When interstitial H in GeP2 [Pbam] (in the growth that favours it most) is calculated with r2SCAN+rVV10 with HSE06 band edges (remark: further charges may be stable), the formation energy with Fermi level at valence band top (charge +1) is 0.35 eV, the formation energy with Fermi level at valence band top (charge 0) is 1.59 eV and the formation energy with Fermi level at valence band top (charge -1) is 2.72 eV.
We ran r2SCAN with HSE06 band edges on a vacant P site in monoclinic Al2P4Sr3 [C2/c] (Wyckoff site 8f, x = 0.16, y = 0.08, z = 0.58, optimal growth conditions for forming this defect) and found that its formation energy with Fermi level at valence band top (charge +3) is -0.44 eV, its formation energy with Fermi level at valence band top (charge +2) is -0.19 eV, its formation energy with Fermi level at valence band top (charge +1) is 0.30 eV, its formation energy with Fermi level at valence band top (charge 0) is 1.78 eV and its formation energy with Fermi level at valence band top (charge -1) is 3.54 eV.
When a N-on-P substitution in orthorhombic AlP3Si [Pnma] (4c site at fractional coordinates (0.11, 0.25, 0.09), growth optimized for forming this defect) is calculated with r2SCAN with HSE06 band edges, the formation energy with Fermi level at valence band top (charge 0) is 1.86 eV.
When interstitial N in Ge2ON2 [Cmc21] (in equilibrium with the phases into which the crystal would decompose) is calculated with r2SCAN with HSE06 band edges (remark: further charges may be stable), the formation energy with Fermi level at valence band top (charge +3) is 0.48 eV, the formation energy with Fermi level at valence band top (charge +2) is 1.46 eV, the formation energy with Fermi level at valence band top (charge +1) is 2.41 eV, the formation energy with Fermi level at valence band top (charge 0) is 3.58 eV, the formation energy with Fermi level at valence band top (charge -1) is 7.35 eV and the formation energy with Fermi level at valence band top (charge -2) is 11.38 eV.